First-principles data

1. rhombohedral MnBi2ZnO6 (space group R3): TASK largest spin moment on one atom 3.067 μB
2. CaV2O5 (space group P21/m): DFT (LDA) largest spin moment on one atom 0.998 μB
3. trigonal Cu2RuBa3O9 (space group P-3m1): HSEsol largest spin moment on one atom 0.957 μB
4. tetragonal Cr4ZnMnS8 (space group I-4m2): DFT-r2SCAN largest spin moment on one atom 4.214 μB